Calculated properties

formula & symmetry & system & functional & mean outward shift of the defect site's first shell of neighbours [Å] & largest shift of a host atom [Å] \\
\hline
Pb4SSeTe2 & R-3m & neutral Se vacancy, calculated in a cell of 32 atoms & DFT-r2SCAN & -0.077 & 0.097 \\
Mg4RhNi & P4/mmm & neutral Mg antisite on the Rh site, calculated in a cell of 24 atoms & DFT-r2SCAN & 0.150 & 0.153 \\
Ru4Rh3 & P6_3/m & neutral Rh vacancy, calculated in a cell of 28 atoms & DFT-r2SCAN & -0.030 & 0.058 \\
NpB2C & R-3m & neutral B antisite on the C site, calculated in a cell of 24 atoms & DFT-PBEsol & 0.077 & 0.077 \\
W2MoVSe8 & Pmm2 & neutral W vacancy (site 2 of 2), 24-atom cell & r²SCAN+rVV10 & 0.007 & 0.087 \\
Mo2S3Te & P-3m1 & neutral Te antisite on the S site (site 2 of 3), calculated in a cell of 36 atoms & r²SCAN+D3(BJ) & 0.119 & 0.145 \\
EuHg & Pm-3m & neutral Eu vacancy, 32-atom cell & DFT-PBEsol & 0.031 & 0.088 \\
Mg3ZnGa4 & P-1 & neutral Ga antisite on the Zn site, calculated in a cell of 32 atoms & DFT-r2SCAN & 0.074 & 0.363 \\